First-principles data

When La2Bi4O9 (space group C2) is calculated with r2SCAN + SOC, the undoped carriers of each sign (900 K) is 3e+15 per cm³. We ran HSE06 + SOC on Sc2Te3 (space group R-3, no. 148) and found that its undoped carriers of each sign (300 K) is 5.6e+14 per cm³, its undoped carriers of each sign (600 K) is 3.7e+17 per cm³ and its undoped carriers of each sign (900 K) is 4.1e+18 per cm³. We ran r2SCAN + SOC on SrCuAs (space group P63/mmc, no. 194) (remark: The undoped crystal's own electrons and holes change the coefficient by 10 μV/K or more up to 10¹⁹ per cm³ at 300 K, up to 10¹⁹ at 600 K and up to 10²⁰ at 900 K, and the second set's often at heavier doping and lower temperature too. Those values hang on the gap, and on giving electrons and holes the same relaxation time. r2SCAN usually makes a gap too narrow. HSE06 gives these bands a gap of 0.49 eV) and found that its undoped carriers of each sign (300 K) is 3.6e+18 per cm³, its undoped carriers of each sign (600 K) is 2.2e+19 per cm³ and its undoped carriers of each sign (900 K) is 5.7e+19 per cm³. When AlSiP (space group R3m, no. 160) is calculated with r2SCAN + SOC, the undoped carriers of each sign (900 K) is 3.1e+16 per cm³.